{"formula": "Ta2Mo2C3", "sg": "C2/m", "xc": "DFT-r2SCAN", "minimum over directions of the r2SCAN phonon-limited resistivity ρ at 300 K [μΩ cm]": 42.06}
{"formula": "Li2Ni5Si", "sg": "Pbam", "xc": "DFT-r2SCAN", "unscreened plasma frequency ωp from the r²SCAN functional [eV]": 3.08, "r2SCAN square-wire resistivity ρ (w = 8 nm, T = 300 K) [μΩ cm]": 29.8, "ρph(77 K) from Ziman's formula with r2SCAN [μΩ cm]": 2.90, "Drude relaxation time at 300 K (r2SCAN) [fs]": 23.6, "phonon-limited (1/ρ)(dρ/dT) at T = 300 K from r2SCAN [% per K]": 0.377, "electrical resistivity anisotropy ratio (max/min)": 1.82}
{"formula": "La2Pt3Ge(110) surface", "sg": "Pmm2", "xc": "DFT-r2SCAN", "E_surf [J/m²]": 1.02}
{"formula": "InAl2P3", "sg": "Cmc21", "case": "(100) surface", "xc": "DFT-r2SCAN", "E_surf [J/m²]": 0.82}
{"formula": "Fe8Si(101) surface", "sg": "I4/mmm", "xc": "DFT-r2SCAN", "E_surf [J/m²]": 2.50}
{"formula": "DyFe2B2(105) surface", "sg": "I4/mmm", "xc": "DFT-r2SCAN", "work function φ [eV]": 3.10}
{"formula": "Sc3In2Te6", "sg": "C2/m", "xc": "Eliashberg theory (on r2SCAN's linear response, with PBEsol's spin-orbit correction)", "Sommerfeld coefficient γ (r2SCAN, SOC-corrected where applicable) [mJ/(mol K²)]": 7.93, "superconducting transition temperature from anisotropic Eliashberg theory in r2SCAN, including any correction for spin-orbit coupling [K]": 0.0, "electron-phonon coupling parameter λel-ph": 0.35, "Tc (isotropic Migdal–Eliashberg) [K]": 0.0, "r2SCAN λ⟨ω²⟩ with spin-orbit correction where applied [meV²]": 57, "ω_log (r2SCAN, with any SOC correction) [meV]": 9.0}
{"formula": "AuAsS", "sg": "P21", "xc": "r2SCAN+rVV10", "ρ_calc [g/cm³]": 7.49, "decomposition energy ΔEd (compound minus competing phases) [meV atom⁻¹]": 161, "E_coh [eV/atom]": 3.26}